Simulation summary

formula & symmetry & case & theory & theoretical tensile strength σ$_{max}$ in the cubic [001] direction [GPa] & ε at σ$_{max}$ in tension [%] \\
\hline
Ir$_{9}$Rh$_{3}$Fe$_{4}$ & Pm$\bar{3}$n & along: 1 0 0 & DFT (r2SCAN) & 39.3 & 20 \\